First-principles data

amorphous HfO$_2$ film surface with an areal OH density of 6.7/nm², reaction O-H* + HfCp(OMe)3 → O-Hf(OMe)3* + CpH (HfCp(OMe)3 = (cyclopentadienyl)trimethoxohafnium) at a full inhibitor layer of acetic acid (bound by AcOH + OH* → C2H3O2* + H2O; 6.7 per nm²), less one molecule per cell,, 1.19 nm² surface unit cell | rev-vdW-DF2//r2SCAN+rVV10 (remark: not checked against measurements; a surface atom is drawn up, over an unknown barrier; an unconfirmed saddle; one patch of a glass that a learned potential made) | ΔE‡ relative to the separated reactants 0.89 eV | energy barrier with respect to the adsorbed state 1.53 eV | inhibitor-induced shift in transition-state energy (inhibited minus uninhibited surface, each at its best site) 2.17 eV
clean Ru(0001) surface, reaction [C4H9S]* + Ru(acac)2(CO)2 → [C4H9S]Ru(acac)2(CO)* + CO (Ru(acac)2(CO)2 = bis(acetylacetonato)dicarbonylruthenium) at a full inhibitor layer of butanethiol (bound by BuSH → C4H9S* + ½ H2; 5.7 per nm²), 1.57 nm² surface unit cell | rev-vdW-DF2//r2SCAN+rVV10 (remark: not checked against measurements; from a constrained structure, not a true saddle) | ΔE‡ relative to the separated reactants 7.81 eV | energy barrier with respect to the adsorbed state 8.33 eV